Simulation summary

Within r2SCAN with HSE06 band edges, Nd on Ag's site in BaAgSeF (P4/nmm) is found to have a number of unpaired spins in the +2 charge state (4f electrons not counted) of 0.00, a number of unpaired spins in the +1 charge state (4f electrons not counted) of 1 and a number of unpaired spins in the 0 charge state (4f electrons not counted) of 0.00.

Within r2SCAN meta-GGA, the (10-10) surface of C14 HfAl2 (P63/mmc) (ending in half a plane of Al over 2 Al and Hf2Al) is found to have an Al surface-atom displacement along the outward normal, referenced to the slab center of -0.24 angstrom.

Within r2SCAN meta-GGA, a substitutionally disordered alloy of AgxCu1−xAlO2 (x = 0.367) (R-3m, No. 166) is found to have an average volume per atom of 10.3 Å^3/atom.

An Y dopant on a Cd site in CdIn2GeAs4 (I-42m, No. 121) (growth conditions giving the lowest defect formation energy) was studied in r2SCAN+rVV10 with HSE06 band edges, where its defect formation energy with EF halfway between the VBM and CBM equals 1.53 eV.